{"compound": "intermetallic Ba2Sr2RhAu", "space_group": "No. 115", "method": "r2SCAN", "E_f [eV/atom]": -0.4}
{"compound": "YLuO3", "space_group": "Pnma", "method": "MACE-MPA-0 (machine-learned potential)", "E_f [eV/atom]": -3.7}
{"compound": "HfNb3Ag4Ge8", "space_group": "I4mm", "method": "PBEsol", "E_f [eV/atom]": -0.3}
{"compound": "Ge2SeO3", "space_group": "P21", "method": "r2SCAN", "E_f [eV/atom]": -1.3}
{"compound": "intermetallic Ca2Ag", "space_group": "No. 140", "method": "OFR2", "remark": "doubtful: it includes the strain energy of another functional's geometry", "E_f [eV/atom]": -0.2}
{"compound": "alpha-neodymium metaborate", "method": "r2SCAN", "remark": "doubtful: it includes the strain energy of another functional's geometry", "E_f [eV/atom]": -3.0}
{"compound": "InSbSSe2", "space_group": "No. 156", "method": "r²SCAN+D3(BJ)", "E_f [eV/atom]": -0.5}
{"compound": "intermetallic V15Co", "space_group": "No. 65", "method": "MACE-MPA-0 (machine-learned potential)", "E_f [eV/atom]": 0.0}
{"compound": "Sc3UCu8Si8 (scandium uranium copper silicide)", "space_group": "No. 107", "method": "PBEsol", "E_f [eV/atom]": -0.4}
{"compound": "IrRhAl6", "space_group": "C2/m", "method": "PBEsol", "E_f [eV/atom]": -0.6}
{"compound": "Sr3SSe2", "space_group": "No. 164", "method": "HSE06", "E_f [eV/atom]": -2.3}
{"compound": "intermetallic Mn5Ni", "space_group": "No. 189", "method": "PBEsol", "E_f [eV/atom]": -0.1}
{"compound": "intermetallic Ta2Pd4Au3", "space_group": "No. 12", "method": "MACE-MPA-0 (machine-learned potential)", "E_f [eV/atom]": -0.3}
{"compound": "intermetallic Nb3WMo2", "space_group": "No. 8", "method": "PBEsol", "E_f [eV/atom]": -0.1}
{"compound": "intermetallic LaY2In6", "space_group": "No. 191", "method": "HSE06", "remark": "doubtful: it includes the strain energy of another functional's geometry", "E_f [eV/atom]": -0.6}
{"compound": "ordered Ba1.5Sr0.5Zn4AlSn3", "space_group": "No. 42", "method": "r2SCAN", "E_f [eV/atom]": -0.4}
{"compound": "Lu2Rh5B4 (lutetium rhodium boride)", "space_group": "No. 69", "method": "HSE06", "remark": "doubtful: it includes the strain energy of another functional's geometry", "E_f [eV/atom]": -0.9}
{"compound": "TlNiGaF6", "space_group": "P312", "method": "r2SCAN", "E_f [eV/atom]": -2.5}
{"compound": "In5Ga2As7 (indium gallium arsenide)", "space_group": "No. 160", "method": "BEEF-vdW", "remark": "doubtful: it includes the strain energy of another functional's geometry", "E_f [eV/atom]": -0.2}
{"compound": "In3GaAl2AsSb5", "space_group": "P1", "method": "PBEsol", "E_f [eV/atom]": -0.1}
{"compound": "Zr2GaSeS3", "space_group": "No. 12", "method": "PBEsol", "E_f [eV/atom]": -1.3}
{"compound": "intermetallic Sc2CuGa3", "space_group": "No. 156", "method": "HSE06", "remark": "doubtful: it includes the strain energy of another functional's geometry", "E_f [eV/atom]": -0.6}
{"compound": "In6Al2PtO8 (indium aluminum platinum oxide)", "space_group": "No. 225", "method": "PBEsol", "E_f [eV/atom]": -1.8}
{"compound": "Ag4AlInGa2S8", "space_group": "C2/m", "method": "SG4", "remark": "doubtful: it includes the strain energy of another functional's geometry", "E_f [eV/atom]": -0.4}